Simulation summary

According to GGA-PBE, marcasite-type ruthenium diantimonide in No. 58 ((001) biaxial strain, ε = +2.4%) has an energy relative to the unstrained structure of 22.08 meV/atom and an average in-plane stress (tensile positive) of 6.502 GPa.
At the GGA-PBE level, orthorhombic CoB2Si12 in No. 74 shows a lattice parameter a of 7.093 Å, a cell parameter along the b axis of 11.41 Å and a lattice constant c of 11.17 Å.